Computed values

1. cubic diamond (C), substitutional Pd impurity, charge state +2, free-carrier scattering neglected, defect concentration 1 × 10²⁰ cm⁻³: PBEsol (partly with r²SCAN force constants) + T-matrix and Boltzmann transport (remark: the same calculation in r2SCAN missed its lab check on dopants that give free carriers; from a small supercell, whose images affect the defect strongly) lattice thermal conductivity at 300 K (free paths limited by boundaries to 20 nm) 64.5 W/(m K), lattice thermal conductivity at 300 K (free paths limited by boundaries to 100 nm) 178 W/(m K), lattice thermal conductivity at 300 K (free paths limited by boundaries to 1000 nm) 346 W/(m K)
2. 4H-SiC, Au atom occupying a Si lattice site, 4H phase, Si h-site, charge q = 0, 3 unpaired spins, defect density 1e20 cm⁻³: r²SCAN + T-matrix and Boltzmann transport (remark: this method missed its lab check; leaves out scattering by the defect's spin or reorientation) lattice thermal conductivity at 300 K (perpendicular to c) 144 W/(m K), lattice thermal conductivity at 300 K (along c) 127 W/(m K)
3. zinc-blende GaP in F-43m, O on P's site, charge +1, no free-carrier scattering: PBEsol (partly with r²SCAN force constants) + T-matrix and Boltzmann transport (remark: the same calculation in r2SCAN missed its lab check on dopants that give free carriers; the defect's scattering is probably a little low; rough, as an atom is too loosely held to be harmonic) lattice thermal conductivity at 300 K (1e17 defects/cm³) 95.7 W/(m K), lattice thermal conductivity at 300 K (1e18 defects/cm³) 88.7 W/(m K), lattice thermal conductivity at 300 K (1e19 defects/cm³) 65.0 W/(m K), lattice thermal conductivity at 300 K (1e20 defects/cm³) 29.8 W/(m K), lattice thermal conductivity at 300 K (1e21 defects/cm³) 9.67 W/(m K)
4. β-Si3N4 in P63/m, C on Si's site, neutral, averaged over directions: HSE06 (partly with r²SCAN force constants) + T-matrix and Boltzmann transport (remark: the same calculation in r2SCAN missed its lab check; this method makes the pure crystal's conductivity far too high) lattice thermal conductivity at 300 K (1e17 defects/cm³) 204 W/(m K), lattice thermal conductivity at 300 K (1e18 defects/cm³) 203 W/(m K), lattice thermal conductivity at 300 K (1e19 defects/cm³) 197 W/(m K), lattice thermal conductivity at 300 K (1e20 defects/cm³) 156 W/(m K), lattice thermal conductivity at 300 K (1e21 defects/cm³) 79.6 W/(m K)
5. zinc-blende Ge0.5Si0.5 in F-43m, cubic, vanadium atom occupying a Ge lattice site, ordered model, q = -1, spin moment 2 μB, without phonon-carrier scattering, n_def = 1×10²⁰ cm⁻³: PBEsol (partly with r²SCAN force constants) + T-matrix and Boltzmann transport (remark: the same calculation in r2SCAN missed its lab check on dopants that give free carriers; leaves out scattering by the defect's spin or reorientation; from a small supercell, whose images affect the defect strongly; the real, disordered material conducts heat much less well) lattice thermal conductivity at 300 K (with only the defect's mass change) 97.7 W/(m K), lattice thermal conductivity at 300 K (with only the defect's force-constant change) 45.2 W/(m K)
6. zinc-blende AlAs, Sn atom occupying an As lattice site, charge state -1, free-carrier scattering neglected, defect concentration 1 × 10²⁰ cm⁻³: PBEsol (partly with r²SCAN force constants) + T-matrix and Boltzmann transport (remark: the same calculation in r2SCAN missed its lab check on dopants that give free carriers; the defect's scattering is probably a little low) lattice thermal conductivity at 300 K (with only the defect's force-constant change) 47.9 W/(m K)
7. 2H-AlN, Mo atom occupying an Al lattice site, q = +3, without phonon-carrier scattering, orientational average: PBEsol (partly with r²SCAN force constants) + T-matrix and Boltzmann transport (remark: the same calculation in r2SCAN missed its lab check on dopants that give free carriers; the defect's scattering is probably a little low; from a small supercell, whose images affect the defect strongly) lattice thermal conductivity at 300 K (1e17 defects/cm³) 311 W/(m K), lattice thermal conductivity at 300 K (1e18 defects/cm³) 302 W/(m K), lattice thermal conductivity at 300 K (1e19 defects/cm³) 240 W/(m K), lattice thermal conductivity at 300 K (1e20 defects/cm³) 108 W/(m K), lattice thermal conductivity at 300 K (1e21 defects/cm³) 34.2 W/(m K)
8. monoclinic ZrO2 in P21/c, monoclinic, Sn atom occupying a Zr lattice site, neutral defect, directionally averaged: HSE06 (partly with r²SCAN force constants) + T-matrix and Boltzmann transport (remark: the same calculation in r2SCAN missed its lab check; the host's anharmonic force constants fit less well than usual) lattice thermal conductivity at 300 K (1e17 defects/cm³) 11.1 W/(m K), lattice thermal conductivity at 300 K (1e18 defects/cm³) 11.1 W/(m K), lattice thermal conductivity at 300 K (1e19 defects/cm³) 11.0 W/(m K), lattice thermal conductivity at 300 K (1e20 defects/cm³) 10.1 W/(m K), lattice thermal conductivity at 300 K (1e21 defects/cm³) 7.11 W/(m K)
9. B4 ZnO, interstitial Li, defect charge +1, conc. 1E20 cm-3, w/o free-carrier scattering, directional avg.: r²SCAN + T-matrix and Boltzmann transport (remark: this method missed its lab check on dopants that give free carriers; the defect's scattering is probably a little low) lattice thermal conductivity at 300 K (free paths limited by boundaries to 20 nm) 9.16 W/(m K), lattice thermal conductivity at 300 K (free paths limited by boundaries to 100 nm) 16.8 W/(m K), lattice thermal conductivity at 300 K (free paths limited by boundaries to 1000 nm) 27.0 W/(m K)
10. cubic AlP, Si atom occupying an Al lattice site, charge state +1, free-carrier scattering neglected, defect concentration 1 × 10²⁰ cm⁻³: r²SCAN + T-matrix and Boltzmann transport (remark: this method missed its lab check on dopants that give free carriers; the defect's scattering is probably a little low) lattice thermal conductivity at 300 K (free paths limited by boundaries to 20 nm) 13.2 W/(m K), lattice thermal conductivity at 300 K (free paths limited by boundaries to 100 nm) 31.8 W/(m K), lattice thermal conductivity at 300 K (free paths limited by boundaries to 1000 nm) 62.6 W/(m K)
11. alpha-Al2O3 in R-3c, rhombohedral, P atom occupying an O lattice site, q = +5, P relaxed into a vacancy–P_i-like complex, phonon–electron scattering omitted, n_def = 1 × 10^20 cm^-3, directional avg.: r²SCAN + T-matrix and Boltzmann transport (remark: this method missed its lab check on dopants that give free carriers) lattice thermal conductivity at 300 K (with only the defect's mass change) 38.4 W/(m K)
12. MgO in Fm-3m, Co on Mg's site, neutral, 3 unpaired electrons, 1e20 defects/cm³: HSE06 (partly with r²SCAN force constants) + T-matrix and Boltzmann transport (remark: the same calculation in r2SCAN missed its lab check; leaves out scattering by the defect's spin or reorientation) lattice thermal conductivity at 300 K (with only the defect's mass change) 47.5 W/(m K), lattice thermal conductivity at 300 K (with only the defect's force-constant change) 53.1 W/(m K)